Calculated properties

r2SCAN meta-GGA gives N diffusion along the Ir(111)/O-terminated α-quartz SiO2(0001) coincidence interface (13:4 surface unit cells, twist angle 13.9°, in-plane strain in SiO2 of -0.4% and -0.4%) (remark: this method missed its lab check; an idealized interface; some host atoms leave their sites in the lowest form) an interstitial N energy relative to the most stable N site there of 0.00 eV.
r2SCAN meta-GGA predicts that N diffusion along the coincidence interface of Ru(0001) with bcc Ta(110) (domain matching at 6:5 surface unit cells, 19.5° twist, Ta carrying strains of 0.2% and -1.8%) (remark: this method missed its lab check; an idealized interface; the defect probably lies lower away from the interface; a lower state lies just beyond the searched zone) has an interstitial N energy relative to the most stable N site there of 0.00 eV.